We ran RPBE//rev-vdW-DF2 on CH3OH(ads) → CH3O(ads) + H(ads) on Me-amd-precovered (2.4 nm⁻²) Ru(10-15) (1.69 nm² cell, Me-amd: N,N'-dimethylacetamidinate) (remark: the clean surface's cell may differ in width) and found that its coverage-induced shift of the transition-state energy from its clean-surface value, both relative to the gas phase is 0.81 eV.